Computed values

formula	space group	system	functional	remark	result
monoclinic HfO2	P21/c	Mg on Hf's site, net spin 2 μB at charge +2 and 1 μB at charge +1	HSE06	the same atoms are lower as another defect; such values missed their lab check	ħω_eff, charge state q = +2, along the +2/+1 configuration coordinate 24 meV; E<sub>rel</sub> (q = +1, from the q = +2 geometry) 1.24 eV; S (q = +1, from the q = +2 geometry) 37; ħω_eff, charge state q = +1, along the +2/+1 configuration coordinate 29 meV; emission linewidth at 0 K for electron capture by the +2 charge state 0.54 eV
IGZO	#10	vacancy-H pair (V<sub>Ga</sub>–H<sub>i</sub>), ordered cation arrangement, net magnetization 1 μB (q = +1), 0 μB (q = 0)	r2SCAN	one charge is never the lowest (negative U); the spin is unsure; such values missed their lab check	ħω_eff, charge state q = +1, along the +1/0 configuration coordinate 22 meV; E<sub>rel</sub> (q = 0, from the q = +1 geometry) 1.16 eV; S (q = 0, from the q = +1 geometry) 39; ħω_eff, charge state q = 0, along the +1/0 configuration coordinate 26 meV